Compound & Space group & System & Theory & Remark & Density of states N(E) averaged over approximately E_F ± 0.2 eV [states/eV per atom] \\
\hline
In₃PtBa & No. 129 & (100) face, film 4.8 angstroms in thickness & vdW-DF3-opt1 & doubtful & 0.590 \\
Ni3CuAl3 & R3m & - & r2SCAN & - & 0.861 \\
Mo₅Ti₃ & No. 12 & (010) face, film 6.7 angstroms in thickness & r2SCAN & - & 1.179 \\
SnAu₂Sb & No. 166 & (112̄0) face, film 8.1 angstroms in thickness & r2SCAN & - & 0.487 \\